{"formula": "Li2PdAl", "sg": "F-43m", "case": "orientation-averaged, single crystal, diffuse surface scattering (p = 0)", "xc": "r2SCAN with spin–orbit coupling + a Boltzmann size-effect model", "remark": "not checked against measurements; its bulk resistivity comes from a calculation that missed its lab check", "ρ(295 K) of a square wire, w = h = 5 nm [μΩ cm]": 23.5, "ρ(295 K) of a square wire, w = h = 10 nm [μΩ cm]": 15.4, "ρ(295 K) of a square wire, w = h = 20 nm [μΩ cm]": 11.3, "ρ(295 K) of a square wire, w = h = 50 nm [μΩ cm]": 8.96}
{"formula": "gaseous Ga(NHMe)⁺", "case": "doublet, cation of: (methylamido)gallium", "xc": "ωB97X-D3(BJ)", "distance between Ga and N [Å]": 2.239}
{"formula": "free-standing (100) film of 2 cation layers cut from body-centred tetragonal (P42/mnm) GaN", "case": "indices in the a, b, c = 5.5, 5.5, 3.2 Å setting, adsorbate-free", "xc": "r2SCAN+rVV10", "remark": "not checked against measurements", "average Bader charge on the cations of cation plane 1, counting inwards from the surface (mean of the two sides) [e]": 1.61}
{"formula": "amorphous SiO2 with a surface Si-CH3 density of 4.1 nm⁻²", "case": "etch step (*O)2Si(CH3)2 + HCl(g) → (*O)SiCl(CH3)2 + *OH (HCl breaking the Si-O back bond), at the Si atom initially bonded to two O (1.64, 1.65 Å) and two C (1.84, 1.85 Å), 1.65 Å bond cleaved, 1.45 nm² surface cell", "xc": "RPBE//r2SCAN+rVV10", "remark": "not checked against measurements; one patch of a glass that a learned potential made; one site of one small amorphous model", "energy of adsorption before reaction (negative = favourable) [eV]": -0.04, "product energy relative to the separated reactants at the best site found [eV]": -1.13}
{"formula": "gaseous IrBr(CO)", "case": "name: bromo(carbonyl)iridium", "xc": "r2SCAN-D4//ωB97X-D3(BJ)", "remark": "not checked against measurements", "IE_v [eV]": 9.31, "AIE [eV]": 8.91, "vertical electron affinity EA_v [eV]": 3.11, "adiabatic electron affinity [eV]": 3.30, "anion VDE [eV]": 3.36}
{"formula": "Ta", "sg": "Im-3m", "case": "randomly located nitrogen interstitial defects (N_i), c = 3.0/100 per lattice site", "xc": "LDA on PBEsol geometries", "electronic density of states at the Fermi energy, N(EF) [states/(eV atom)]": 1.1}
{"formula": "native copper oxide modeled as Cu2O(100) with 5.6 bridging OH nm⁻²", "case": "inhibitor layer of aniline (bound by aniline + OH* → C6H6N* + H2O), cell footprint 1.43 nm²", "xc": "rev-vdW-DF2//r2SCAN+rVV10", "remark": "r2SCAN+rVV10 missed its lab check on layers' densities and losses", "saturated surface coverage, with filling stopped when sites run out or the energy gain per further molecule is more than 0.5 eV below that of the first [molecules per nm²]": 4.2}
{"formula": "amorphous In-Ga-Zn oxide (In:Ga:Zn = 5:1:6)", "case": "O atom (bonded to 1 Ga and 2 Zn at 1.82 to 1.99 Å), defect-free, quenched sample 2", "xc": "r2SCAN meta-GGA", "remark": "such values missed their lab check; a learned potential made the glass", "¹⁷O quadrupole coupling constant (C_Q) [MHz]": -2.84, "asymmetry ηQ of the quadrupole coupling tensor": 0.66}
{"formula": "TaSi2 deposited by thermal ALD on Si-terminated TaSi2(10-12) with sequential exposures to CpTa(CO)4 and then SiH2I2", "case": "doses: 10 Pa for 2 s then 100 Pa for 10 s, with 5 s purges", "xc": "a mean-field microkinetic model on optB88-vdW//rev-vdW-DF2 (worse than guessing on published processes)", "remark": "this model missed its lab check; the model has no sink for the precursor's carbon, so any that stays limits growth; saturation is unsure, as dense layers rebuild the surface; no growth of TaSi2, with solid SiC favoured; that may be false, as this functional puts deposition too far uphill", "net growth per cycle of silicon at a deposition temperature of 400 °C [atoms/nm²]": 0.00, "net growth per cycle of tantalum at a deposition temperature of 400 °C [atoms/nm²]": 0.00}
{"formula": "niobium adatom on cobalt (0001)", "xc": "RPBE", "shortest interatomic distance to Co at the top of the lowest hopping barrier [Å]": 2.23, "height above the topmost atom of the clean surface at the saddle point of the lowest-barrier hop [Å]": 1.75, "q_Bader(TS), lowest-barrier hop [e]": 0.68, "absolute Hirshfeld spin moment of the adatom at the saddle point of the easiest hop [μ_B]": 1.08}
{"formula": "Ca2Pd2Ge", "sg": "Fdd2", "case": "r2SCAN structure, axes c < a < b", "xc": "r2SCAN with spin–orbit coupling", "resistivity–mean free path product for transport along a, constant-λ approximation [×10⁻¹⁶ Ω m²]": 49.3, "ρ₀λ product along b (constant mean free path approximation) [×10⁻¹⁶ Ω m²]": 38.6, "ρ₀λ product along c (constant mean free path approximation) [×10⁻¹⁶ Ω m²]": 138, "resistivity-mean free path product ρλ in the constant-λ approximation (from the orientationally averaged conductivity) [×10⁻¹⁶ Ω m²]": 56.1}
{"formula": "aqueous equilibrium [CoCl4(H2O)2]⁻ ⇌ [CoCl4(OH)]²⁻ + H2O + H⁺", "xc": "r2SCAN-D4/SMD//B3LYP-D4 with 12 explicit outer waters", "remark": "the same calculation in ωB97M-V/SMD missed its lab check; the method's mean absolute error on like measurements is 2.6 log units; a closed shell was kept, though an open one is lower", "pK_a at 25 °C": 6.5}
{"formula": "alpha-Al2O3", "sg": "R-3c", "case": "C on Al's site next to interstitial O, charge 0, spin 1/2, about C1 symmetry", "xc": "HSE06 hybrid DFT", "remark": "this charge is never the stable one", "spin population summed over all Al atoms [electrons]": -0.01, "spin population summed over all C atoms [electrons]": 0.05, "spin population summed over all O atoms [electrons]": 0.96}
{"formula": "vacant O site near the junction of SiO2 with the (001) surface of Si", "case": "5.9 Å into the amorphous SiO2 from interface 1, total charge 0, reaction: Si-Si + HF → Si-F + H-Si", "xc": "HISS", "remark": "one path at one site in one model; not checked against measurements", "energy barrier from the initial state to the transition state [eV]": 0.86, "reverse energy barrier [eV]": 2.93, "energy of reaction (final minus initial state) [eV]": -2.07}
{"formula": "a single Ir adatom on two layers of pseudomorphic Ir on Rh(111)", "xc": "DFT (PBEsol)", "remark": "functionals disagree on its spin; the added element's arrangement is assumed", "shortest interatomic distance to Ir at the equilibrium adsorption site (lowest in energy) [Å]": 2.45, "zad − z_top(clean) at the lowest-energy site [Å]": 1.90, "q_Bader at the most stable adsorption site [e]": -0.05, "size of the adatom's Hirshfeld spin moment at its lowest-energy binding site [μ_B]": 0.00, "energy of the hcp hollow relative to the fcc hollow [eV]": -0.024}
{"formula": "SiO* → O* + Si* on O-precovered Mo(110) (10.7 O atoms/nm²)", "case": "1.12 nm² of surface per periodic cell", "xc": "RPBE//rev-vdW-DF2", "remark": "the layer has a lower arrangement that the search missed; the saddle has no imaginary mode on a rigid slab; the layer rearranges into a higher form than its reference, and a lower one may exist", "reaction barrier measured from the adsorbed reactant [eV]": 0.82, "reverse reaction barrier with respect to separately adsorbed products [eV]": 1.20, "ΔETS relative to the clean surface (gas-phase reference for both) [eV]": 1.42}
{"formula": "amorphous In-Zn oxide (In:Zn = 1:3)", "case": "Zn atom (neighbours O at 1.91, 1.93, 1.95 and 1.97 Å; nearest metal Zn at 2.78 Å; 2.51 Å from the defect) at interstitial H (charge +1; as a hydroxyl; nearest metals Zn at 2.4 Å, Zn at 2.5 Å, Zn at 2.5 Å, Zn at 2.5 Å and In at 2.6 Å)", "xc": "HSE06 ΔSCF on r2SCAN geometries", "remark": "not checked against measurements; a learned potential made the glass; without the cell's charged background, about 0.2 eV higher per unit of positive charge", "ΔBE(Zn 2p) relative to the Zn mean in the defect-free film [eV]": 0.19}
{"formula": "atomic N adsorbed on Al/Ni-terminated NiAl(110)", "xc": "RPBE//rev-vdW-DF2", "remark": "the same calculation in rev-vdW-DF2 missed its lab check", "formation energy referenced to gas-phase NH3 and H2 [eV]": 0.94}
{"formula": "single Cu adatom at a close-packed step on the Al(100) surface", "xc": "RPBE", "remark": "the same calculation in r2SCAN+rVV10 missed its lab check on metal adatoms", "adatom adsorption energy at the lower step edge, referenced to the isolated atom (negative if bound) [eV]": -3.161}
{"formula": "[Co(H2O)6]²⁺ + C6H4N3⁻ = [Co(C6H4N3)(H2O)5]⁺ + H2O (aqueous)", "case": "ligand, in any protonation state: benzotriazole", "xc": "r2SCAN-D4/SMD//B3LYP-D4 with 12 explicit outer waters", "remark": "the same calculation in ωB97M-V/SMD missed its lab check; the method's mean absolute error on like measurements is 1.9 log units", "log₁₀ K_bind (25 °C)": 4.5}
{"formula": "a-Ga-Zn-O (cation ratio Ga:Zn = 2:1)", "case": "O atom (bonded to 3 Ga; 2.52 Å from the defect) at interstitial H (charge +1; as a hydroxyl; nearest metals Ga at 2.2 Å, Ga at 2.3 Å, Ga at 2.6 Å, Ga at 2.8 Å and Ga at 3.4 Å)", "xc": "HSE06 on r2SCAN geometries", "remark": "such values missed their lab check; a learned potential made the glass", "¹⁷O quadrupole coupling constant (C_Q) [MHz]": 5.11}
{"formula": "gas-phase reaction P(NiPr2)3 → PH(NiPr2)2 + iPrN=CMe2", "xc": "r2SCAN-D4//PBE0-D3(BJ)", "remark": "not checked against measurements", "single-step enthalpy barrier at 298 K [kJ/mol]": 294.7}
{"formula": "gas-phase reaction CoCp(CO) + Si(CH3)(OSiH3)3 → Co(Si(OSiH3)3)(CH3)Cp(CO)", "case": "second reactant: a molecular model of a methyl; surface modeled: a low-k organosilicate", "xc": "PW6B95-D3(BJ)//ωB97X-D3(BJ)", "remark": "not checked against measurements; another of the model's groups binds in the highest saddle, which may lie too low", "enthalpic barrier at 298 K from infinitely separated reactants along the singlet reaction path [kJ/mol]": 55.3}
{"formula": "ZrCl4 on Si0.5Ge0.5(100) with Si–OH and Ge–H on every dimer, arranged on alternate sides of the row", "case": "0.82 intact molecules per nm²", "xc": "HSE06-D3//r2SCAN+rVV10", "remark": "not checked against measurements; one random arrangement of the alloy", "binding energy to the surface (negative if bound) [eV]": -1.36}
{"formula": "amorphous Si3N4 with 4.3×10¹⁴ cm⁻² NH2 and 4.3×10¹⁴ cm⁻² NH", "case": "reaction Ru(chd)(CO)3 → RuC9H8O3(NH2)* (in which the surface's Si-N bond parts, with what it took from the surface in brackets; Ru(chd)(CO)3 = tricarbonyl(1,3-cyclohexadiene)ruthenium) at a full inhibitor layer of butanal (bound by butanal → C4H8O*; 0.9 per nm²), 1.16 nm² supercell, gas pressure 10 Pa", "xc": "transition-state theory on rev-vdW-DF2//r2SCAN+rVV10", "remark": "not checked against measurements; its edge-sharing tetrahedra may be unusually reactive; one patch of a glass that a learned potential made; the product can fall back, so it assumes a further step that takes 1 s; the slab has a lower form; with estimated vibrations", "log10 of the net rate per site in s⁻¹ at 150 °C, ignoring competing reactions": -18.7, "log10 of the net rate per site in s⁻¹ at 250 °C, ignoring competing reactions": -18.2, "log10 of the net rate per site in s⁻¹ at 350 °C, ignoring competing reactions": -17.8}
{"formula": "amorphous-phase Si2N2O", "case": "reaction Si-O + H2 → Si-H + H-O of one molecule with one Si-O bond, single site chosen for low product energy, bond length: 1.68 Å, attacked Si coordination: 3 O + 1 N, leaving O coordination: 2 Si, bond angle at that O: 89°", "xc": "PBE0-D3(BJ) on r2SCAN+rVV10 geometries", "remark": "a learned potential made the glass", "calculated supercell bandgap at the Γ point prior to insertion of the molecule [eV]": 4.96, "calculated Eg(Γ) of the cell in the reactant complex [eV]": 5.01, "calculated HOMO–LUMO gap of the transition-state cell at Γ [eV]": 5.00, "calculated Γ-point band gap of the product supercell [eV]": 4.99}
{"formula": "unsupported 5-cation-layer Hf0.5Zr0.5O2 (111) slab cleaved from the monoclinic P21/c phase", "case": "cations ordered in alternating Hf and Zr planes, 3 H2O per surface, in-plane cell area 49 Å²", "xc": "r2SCAN+rVV10", "remark": "not checked against measurements; sensitive to the arrangement of H", "mean bond length of OH with 2 nearest-neighbour cations at the face of higher vacuum energy [Å]": 2.14, "⟨q_Bader⟩ for OH coordinated by 2 cations on the higher-E_vac surface [e]": -0.68, "average bond distance d_avg on the higher-vacuum-level face for H2O coordinated by 1 cation [Å]": 2.35, "atoms-in-molecules (AIM) charge averaged over H2O species bonded to 1 cation on the face with the higher-lying vacuum level [e]": 0.02}
{"formula": "fluorinated hexagonal wurtzite (P6_3mc) ZnO(10-10) with 11.9 F/nm²", "case": "ligand transfer F* + SiCl4 → Cl* + SiFCl3, which hands Cl to a top Zn atom (originally bonded to 4 F and 1 O), simulation cell with a 1.34 nm² cross-section parallel to the surface", "xc": "ωB97M-V//r2SCAN+rVV10", "remark": "not checked against measurements; the surface is metastable, as it has a lower form", "adsorption energy of the reactant in the initial state, negative when bound [eV]": -0.53, "ΔEr from isolated reactants to desorbed products [eV]": -1.05, "energy of the adsorbed products relative to the separated reactants, before desorption [eV]": -1.50, "E_des of the gaseous product [eV]": 0.45}
{"formula": "amorphous SiBCN network in which 8% of the atoms are hydrogen (simulation cell Si28B24N54C8H10)", "case": "one Ne atom, in the ring of 6 Si, 3 B, 2 C and 7 N atoms forming one cell's bottleneck, centered 1.53 Å from the closest atom of the undeformed glass, with a closest contact of 1.89 Å between Ne and H", "xc": "PBE0-D3(BJ) on r2SCAN+rVV10 geometries", "remark": "not checked against measurements; the glass is a bond-switching model", "permeation barrier (highest point on the lowest-barrier path through the glass, relative to the free gas) [eV]": 0.48, "activation energy for diffusion, from the most stable site to the top of the easiest path through the glass [eV]": 0.55}
{"formula": "InGaZnO4 with an amorphous structure", "case": "Zn atom (bonded to 4 O; 3.29 Å from the defect) at an O vacancy (charge 0; the missing O was bonded to 2 In and 2 Ga; nearest metals In at 1.6 Å, Ga at 2.0 Å, Ga at 2.4 Å, In at 2.6 Å and Zn at 2.9 Å)", "xc": "r2SCAN meta-GGA", "remark": "such values missed their lab check; a learned potential made the glass", "C_Q (e²qQ/h) of ⁶⁷Zn [MHz]": -16.6, "asymmetry ηQ of the quadrupole coupling tensor": 0.18}
{"formula": "bare CoSi2(111), ending in a Si-Co-Si trilayer", "case": "S atom (bonded to 2 Si and Co of the surface) of reacted COS (split into CO (on Co) and S (on Co and Si)), coverage 0.91 per nm²", "xc": "RPBE ΔSCF on r2SCAN+rVV10 geometries", "remark": "not checked against measurements; other products may be lower", "S 2p3/2 core-electron binding energy shift (ΔCEBE) relative to S bound to C in an isolated COS molecule once the adsorbate-free substrate's work function is added [eV]": -4.20}
{"formula": "S substituting for Sc at the Σ5 (210)[001] symmetric tilt grain boundary in L12 Al3Sc", "case": "solute coverage of 0.89 nm⁻²", "xc": "r2SCAN meta-GGA", "nearest-neighbour S–Al spacing (minimum) [Å]": 2.53, "nearest-neighbour S–Sc spacing (minimum) [Å]": 2.76, "additional expansion perpendicular to the boundary plane vs. the clean boundary [Å]": 0.03}